Task: estimate the RPA@r2SCAN result for CaBiAsO6 (P312).
Answer: mixing energy relative to CaBi2O6 and CaAs2O6 in the P-31m structure 41.91 meV atom⁻¹